r2SCAN meta-GGA gives HfTiO4 (I4_1/amd, tetragonal) (on the lattice of HfSiO4) a theoretical smallest direct gap of 4.553 eV.
HSE06 hybrid DFT predicts that CdGa4P4Se (R3m, rhombohedral) (-1% uniaxial strain along [0001]) has a theoretical smallest direct gap of 2.134 eV.
AM05 gives InGaAl2N4 (C2/m, monoclinic) (at 7.5 GPa) a theoretical smallest direct gap of 2.366 eV.
HSE06 hybrid DFT predicts that CsInS2 (C2/c) (on the lattice of CsGaS2) has a theoretical smallest direct gap of 3.688 eV.
RS-DDH gives LuSbO4 (P2/c, monoclinic) a theoretical smallest direct gap of 4.986 eV.
HSE06 hybrid DFT predicts that ScIn3Ga2N6 (P3m1, trigonal) has a theoretical smallest direct gap of 1.776 eV.
DFT-LDA gives SrCaCdS3 (C2/c, monoclinic) a theoretical smallest direct gap of 2.047 eV.
DD-RSH-CAM predicts that YScGe2O7 (C2) (-1.6% biaxial strain in the (001) plane) has a theoretical smallest direct gap of 7.972 eV.